DFT results

| crystal | symmetry | case | theory | remark | result |
|---|---|---|---|---|---|
| Mg2Rh4SnGe | P4/mmm | - | HISS | - | density of states N(E) averaged over approximately EF ± 0.4 eV 0.278 states/eV per atom |
| YI3 | - | substitutional hafnium impurity at the yttrium site in a sheet, substituted fraction x = 1/8 | HSEsol | - | calculated largest gap near EF 2.687 eV; calculated E_gap (HOMO-LUMO) 1.148 eV; M_tot per cell 1 Bohr magnetons; largest local spin magnetic moment μ_spin 0.647 Bohr magnetons |
| Fe6Al2B | P-62m | neutral iron antisite on the aluminum site, 27-atom supercell, referenced to the pure elements | MACE-MPA-0 (machine-learned potential) | - | defect formation energy 1.0 eV |
| Ti4VO8 | C2/m | neutral vacant oxygen site (next to 2 Ti and 1 V), simulation box of 26 atoms | r²SCAN | - | average outward breathing displacement of the defect's nearest neighbours 0.051 Å; maximum displacement of a host atom from its unrelaxed position 0.163 Å |
| ordered Si0.5Ge0.5 | P3m1 | - | r²SCAN | - | a-axis lattice constant 3.906 Å; unit-cell parameter c 6.452 Å |
| CaCuO2 | P4/mmm | - | TM | - | density of states N(E) averaged over approximately EF ± 0.4 eV 0.177 states/eV per atom |
| LaPd3Ni2 | P6/mmm | - | PBEsol | - | density of states N(E) averaged over approximately EF ± 0.4 eV 1.046 states/eV per atom |
| Y4SnSiS2 | I-4m2 | - | HISS | - | calculated band gap 0.0 eV |
| tetragonal TlS(100) | I4/mcm | film thickness 11.5 Å | PBEsol | - | conduction band minimum below the vacuum level 4.7 eV |
| chalcostibite CuSbS2 | - | substitutional tungsten impurity at the copper site, substituted fraction x = 1/8 | OFR2 | - | M_tot per cell 1 Bohr magnetons; largest local spin magnetic moment μ_spin 0.479 Bohr magnetons |
| ilmenite-type MgGeO3 | - | substitutional cobalt impurity at the magnesium site, substituted fraction x = 1/8 | PBEsol+U | - | M_tot per cell 3 Bohr magnetons; largest local spin magnetic moment μ_spin 2.704 Bohr magnetons |
| ZrCoCu2(100) | I4/mmm | film thickness 3.6 Å | LDA | - | WF 3.6 eV |
| TiMoB4 | P6/mmm | neutral vacant boron site, simulation box of 24 atoms | r2SCAN+SOC | - | density of states N(E) averaged over approximately EF ± 0.4 eV 0.294 states/eV per atom |
| CsGaSe2 | C2/c | substitutional arsenic impurity at the selenium site, substituted fraction x = 1/16 | HSE06 | - | calculated largest gap near EF 1.641 eV; calculated E_gap (HOMO-LUMO) 1.606 eV; M_tot per cell 1 Bohr magnetons; largest local spin magnetic moment μ_spin 0.435 Bohr magnetons |
| Cs3K2AgSb2 | R-3m | - | optPBE-vdW | - | electron band mass 0.18 m_0 |
| In2GaP3 | P21 | neutral vacant phosphorus site (next to 1 Ga and 3 In), simulation box of 24 atoms | r²SCAN | - | average outward breathing displacement of the defect's nearest neighbours -0.137 Å; maximum displacement of a host atom from its unrelaxed position 0.517 Å |
| Mn2SnS6 | C2/m | neutral S vacancy (next to 3 Mn), 27-atom cell, from the pure elements | rVV10 | - | defect formation energy 1.6 eV |
| Pb6CdTe7 | I4/mmm | neutral cadmium antisite on the lead site (site 1 of 3), 28-atom supercell, referenced to the pure elements | AM05 | doubtful: it includes the strain energy of another functional's geometry | defect formation energy 0.3 eV |
| C15 NbCo2 | - | substitutional hafnium impurity at the niobium site, substituted fraction x = 1/8 | PBEsol | - | density of states N(E) averaged over approximately EF ± 0.4 eV 1.477 states/eV per atom; spin polarization ratio near the Fermi energy -4.49 %; M_tot per cell 2.731 Bohr magnetons; largest local spin magnetic moment μ_spin 0.187 Bohr magnetons |
| RhAg2F8(100) | C2/m | film thickness 4.8 Å | r²SCAN | doubtful | surface energy 0.3 J m⁻² |
| ordered Ta0.6Nb0.4N | P-6m2 | - | AM05 | doubtful: it includes the strain energy of another functional's geometry | heat of formation -1.3 eV/atom |
| KN2O2SF5 | P21/m | P substituting for S, 1 in 4 | HSE06+D3(BJ) | - | calculated largest gap near EF 3.200 eV; calculated E_gap (HOMO-LUMO) 2.391 eV; M_tot per cell 1 Bohr magnetons; largest local spin magnetic moment μ_spin 0.406 Bohr magnetons |
| ordered CdSe0.5Te0.5(010) | Cm | film thickness 6.7 Å | HSE06 | - | surface energy 0.2 J m⁻² |
| TiRu3RhAl3 | P4mm | Mn substituting for Ti, 1 in 4 | r2SCAN+rVV10 | - | density of states N(E) averaged over approximately EF ± 0.4 eV 0.565 states/eV per atom; spin polarization ratio near the Fermi energy 12.88 %; M_tot per cell 3.46 Bohr magnetons; largest local spin magnetic moment μ_spin 3.700 Bohr magnetons |